Calculated properties

We ran DD-PBE0 on HSE06 geometries on B on Mg's site in MgO (Fm-3m) (charge 0, spin 1/2, about C3v symmetry, nucleus: Mg with 6 O at 2.03 to 2.12 Å and 1 B at 2.53 Å, 2.53 Å from the atom with the most spin, mean of 3 alike) and found that its ²⁵Mg quadrupolar coupling constant CQ is -1.65 MHz and its net unpaired spin inside the atomic Voronoi polyhedron is 0.005 electrons.